According to BEEF-vdW, V4Rh [C2/m, monoclinic] has a lowest ω_opt(Γ) (< 0 if imaginary) of 138.6 cm-1.
According to DFT (r2SCAN), Ni5Al3 [Cmmm, orthorhombic] (-1% biaxial strain in the (100) plane) has a lowest ω_opt(Γ) (< 0 if imaginary) of 133.1 cm-1.
According to sX-LDA, rock salt SrO [Fm-3m, cubic] (+2.4% shear strain between [001] and [110]) has a lowest ω_opt(Γ) (< 0 if imaginary) of 238.9 cm-1.
According to MACE-MPA-0 (machine-learned potential), Na2CdSnO4 [I-4, tetragonal] has a lowest ω_opt(Γ) (< 0 if imaginary) of 113.3 cm-1.
At the DFT (r2SCAN) level, ZnHg4SSeTe3 [Cm, monoclinic] (on the lattice of CdHg4SSeTe3) shows a lowest ω_opt(Γ) (< 0 if imaginary) of 17.95 cm-1.
According to DFT (r2SCAN), Ba2Ag3Ga [Pmm2, orthorhombic] has a lowest ω_opt(Γ) (< 0 if imaginary) of 60.15 cm-1.
According to hybrid DFT (HSE06), Au2CuAl3 [P-3m1, trigonal] has a lowest ω_opt(Γ) (< 0 if imaginary) of 13.36 cm-1.
According to DFT (PBEsol), WO3 [P-421m, tetragonal] (-2.25% biaxial strain in the (100) plane) has a lowest ω_opt(Γ) (< 0 if imaginary) of 60.90 cm-1.
At the SevenNet-l3i5 (machine-learned potential) level, Hf2Ta2CN3 [P3m1] shows a lowest ω_opt(Γ) (< 0 if imaginary) of 72.56 cm-1.
At the DFT (PBEsol) level, ScGaAl2N4 [Pmm2, orthorhombic] (+1% biaxial strain in the (001) plane) shows a lowest ω_opt(Γ) (< 0 if imaginary) of 155.0 cm-1, an average high-frequency dielectric constant of 5.683 and an orientationally averaged refractive index in the long-wavelength limit of 2.384.
At the DFT (r2SCAN) level, MnCo2Sn [Fm-3m] (+3.38% shear strain between [110] and [001]) shows a lowest ω_opt(Γ) (< 0 if imaginary) of 200.4 cm-1.
According to DFT (r2SCAN), Rh2In3 [P-3m1] has a lowest ω_opt(Γ) (< 0 if imaginary) of 104.7 cm-1.